Simulation summary

When bis(cyclopentadienyl)ruthenium adsorbed on OH/NH-covered β-Si3N4(0001), with 6.0 OH nm⁻² and 6.0 NH nm⁻² (surface cell area 1.50 nm²) is calculated with rev-vdW-DF2//r2SCAN+rVV10 (remark: not checked against measurements; the slab has a lower form), the molecular adsorption energy (negative if bound) is -0.55 eV.
We ran optB88-vdW//r2SCAN+rVV10 on bis(cyclopentadienyl)cobalt adsorbed on Ru(0001) (clean surface) (surface cell area 1.01 nm²) (remark: not checked against measurements) and found that its molecular adsorption energy (negative if bound) is -1.56 eV.
We ran r2SCAN+rVV10 on tetrakis(dimethylamido)titanium adsorbed on a full inhibitor layer of bis(dimethylamino)dimethylsilane (bound by SiMe2(NMe2)2 + H* → SiC4H12N* + C2H7N; 2.1 per nm²) on amorphous SiO2 with 4.1 OH/nm² (surface cell area 1.45 nm²) (remark: not checked against measurements; one patch of a glass that a learned potential made; the slab has a lower form) and found that its molecular adsorption energy (negative if bound) is -0.71 eV.
We ran optB88-vdW//r2SCAN+rVV10 on H2O adsorbed on a full inhibitor layer of acetic acid (bound by AcOH + OH* → C2H3O2* + H2O; 5.4 per nm²) on amorphous Al2O3 with 7.2 OH/nm² (surface cell area 1.11 nm²) (remark: r2SCAN+rVV10 missed its lab check on layers' densities and losses; one patch of a glass that a learned potential made; the slab has a lower form) and found that its molecular adsorption energy (negative if bound) is -0.96 eV.
When MoO2Cl2 adsorbed on a full inhibitor layer of (dimethylamino)trimethylsilane (bound by SiMe3(NMe2) → SiC5H14N* + ½ H2; 2.0 per nm²) on W(110) (clean surface) (surface cell area 1.48 nm²) is calculated with rev-vdW-DF2//r2SCAN+rVV10 (remark: not checked against measurements), the molecular adsorption energy (negative if bound) is -1.47 eV.
We ran r2SCAN+rVV10 on HfI4 adsorbed on a full inhibitor layer of ethanol (bound by EtOH → C2H5O* + ½ H2; 4.7 per nm²) on Cu(111) (clean surface) (surface cell area 1.48 nm²) (remark: not checked against measurements) and found that its molecular adsorption energy (negative if bound) is -0.46 eV.
We ran rev-vdW-DF2//r2SCAN+rVV10 on dicarbonyl(methylcyclopentadienyl)(nitrosyl)molybdenum adsorbed on a full inhibitor layer of acetylacetone (enol) (bound by Hacac → C5H7O2* + ½ H2; 3.4 per nm²) on clean TiN(100) (surface cell area 1.78 nm²) (remark: not checked against measurements; its electronic state is in doubt) and found that its molecular adsorption energy (negative if bound) is -0.45 eV.
We ran HSE06-D3(BJ)//r2SCAN+rVV10 on (cyclopentadienyl)tris(dimethylamido)hafnium adsorbed on a full inhibitor layer of 3-hexyne (bound by hexyne + H* → C6H11*; 2.5 per nm²), less one molecule per cell, on amorphous HfO2 with 6.7 OH per nm² (1.19 nm² cell) (remark: not checked against measurements; one patch of a glass that a learned potential made) and found that its molecular adsorption energy (negative if bound) is -1.23 eV.